With DFT (PBE), we obtain for ScInO3 in Cm a calculated E_g of 2.4 eV.